Simulation summary

* bcc elemental iron (Im-3m), (001) surface plane, 4.2 Å thick film: PBE surface energy 2.48 J/m2; vs experiment: Fe (δ, Im-3m): mean surface energy 2.22 J/m² (high temperature, near melting point)